First-principles data

Task: estimate the r2SCAN result for SrHfTeO$_{6}$ (space group P$\bar{3}$1c) (absolute temperature 600 K).
Answer: κ-weighted median phonon group velocity for transport along the least conductive direction 1.5 km/s and median lifetime of heat-carrying phonons along the direction of lowest thermal conductivity 7.0 ps

Q: What does r²SCAN+rVV10 give for Cs$_{2}$MnTe$_{2}$ (space group Ibam) (absolute temperature 300 K)?
A: The κ-weighted median phonon group velocity for transport along the least conductive direction is 0.88 km/s and the median lifetime of heat-carrying phonons along the direction of lowest thermal conductivity is 4.7 ps.

Task: estimate the r²SCAN+U+rVV10 result for CrI3 (space group C2/m) (at 600 K).
Answer: median heat-carrier speed in the most thermally conductive direction 1.2 km/s and median lifetime of heat-carrying phonons along the direction of highest thermal conductivity 7.5 ps

Q: What does r²SCAN+rVV10 give for zirconium disulfide (space group P6$_{3}$mc) (absolute temperature 300 K)?
A: The median heat-carrier speed in the most thermally conductive direction is 3.3 km/s and the median lifetime of heat-carrying phonons along the direction of highest thermal conductivity is 16 ps.